crystal & space group & case & functional & theoretical density [g/cc] \\
\hline
Sb4(BO4)(PO4)(SO4)2 & Cm & no spin & vdW-DF-cx & 4.31 \\